First-principles data

| compound | space group | system | theory | remark | result |
|---|---|---|---|---|---|
| B3As2Sb | No. 119 | +2% equibiaxial strain in (001), other strain components zero | DFT (r2SCAN) | - | average nearest-neighbor distance ⟨dNN⟩ 2.151 Å; shortest As–neighbor distance in the first coordination shell 2.130 Å; distance from As to its farthest first-shell neighbor 2.137 Å |
| intermetallic SrLiZn | No. 129 | at the lattice parameters of SrMgZn | DFT (r2SCAN) | - | average nearest-neighbor distance ⟨dNN⟩ 3.038 Å; mean bond length between the Li site and its 12 nearest neighbours 3.219 Å |
| intermetallic Ca2Pt2Ga | No. 71 | at the lattice parameters of Ca2Pt2Sn | DFT (r2SCAN) | - | average nearest-neighbor distance ⟨dNN⟩ 2.816 Å; mean bond length between the Ga site and its 4 nearest neighbours 2.650 Å |
| Ba2OTe | No. 129 | at the lattice parameters of Sr2OTe | DFT (r2SCAN) | - | average nearest-neighbor distance ⟨dNN⟩ 2.686 Å; d_avg (Ba site to first-shell neighbours) 2.532 Å |
| ZnTl2SnAs4 | I-42m | on the lattice of ZnIn2SnAs4 | DFT (r2SCAN) | - | average nearest-neighbor distance ⟨dNN⟩ 2.524 Å; mean bond length between the Tl site and its 4 nearest neighbours 2.662 Å |
| intermetallic TiV2Mo | No. 225 | at the lattice parameters of TiNb2Mo | DFT (r2SCAN) | doubtful | average nearest-neighbor distance ⟨dNN⟩ 2.804 Å; mean bond length between the V site and its 8 nearest neighbours 2.804 Å |
| Ca2PdRh | Fm-3m | on the lattice of Ca2PdAu | DFT (r2SCAN) | - | average nearest-neighbor distance ⟨dNN⟩ 3.082 Å; mean bond length between the Rh site and its 8 nearest neighbours 3.082 Å |
| gallium aluminum nitride GaAl2N3 | No. 44 | at the lattice parameters of ScAl2N3 | DFT (r2SCAN) | - | average nearest-neighbor distance ⟨dNN⟩ 1.950 Å; mean bond length between the Ga site and its 4 nearest neighbours 2.006 Å |
| MgZnO2 | Cmmm | +1.5% biaxial strain in the (001) plane, other dimensions held | DFT (r2SCAN) | - | average nearest-neighbor distance ⟨dNN⟩ 1.965 Å; shortest O–neighbor distance in the first coordination shell 1.954 Å; distance from O to its farthest first-shell neighbor 2.025 Å |
| barium aluminum silicide Ba2AlSi3 | No. 44 | at the lattice parameters of Ca2AlSi3 | DFT (r2SCAN) | - | average nearest-neighbor distance ⟨dNN⟩ 2.614 Å; mean bond length between the Ba site and its 12 nearest neighbours 3.197 Å |
| ScRh2Si2 | I4/mmm | on the lattice of ScCu2Si2 | DFT (r2SCAN) | - | average nearest-neighbor distance ⟨dNN⟩ 2.447 Å; mean bond length between the Rh site and its 4 nearest neighbours 2.326 Å |
| IrNi2MgB | P4/mmm | on the lattice of IrNi2InB | DFT (r2SCAN) | - | average nearest-neighbor distance ⟨dNN⟩ 2.147 Å; mean bond length between the Mg site and its 12 nearest neighbours 2.815 Å |
| 1T-VSe2 | - | shear strain of +4.5% between the [1-100] and [11-20] directions | r2SCAN+D3(BJ) | - | average nearest-neighbor distance ⟨dNN⟩ 2.464 Å; shortest V–neighbor distance in the first coordination shell 2.464 Å; distance from V to its farthest first-shell neighbor 2.515 Å |
| rock-salt InN | Fm-3m | +1% uniaxial strain along [111], other dimensions held | hybrid DFT (HSE06) | - | average nearest-neighbor distance ⟨dNN⟩ 2.327 Å; shortest N–neighbor distance in the first coordination shell 2.327 Å; distance from N to its farthest first-shell neighbor 2.327 Å |
| L12 TiAl3 | - | shear strain of +4.5% between the [110] and [001] directions | DFT (r2SCAN) | - | average nearest-neighbor distance ⟨dNN⟩ 2.753 Å; shortest Al–neighbor distance in the first coordination shell 2.753 Å; distance from Al to its farthest first-shell neighbor 2.842 Å |
| BaMgAg2Si | I-4m2 | on the lattice of BaMgAg2Al | DFT (r2SCAN) | - | average nearest-neighbor distance ⟨dNN⟩ 2.885 Å; mean bond length between the Si site and its 4 nearest neighbours 2.716 Å |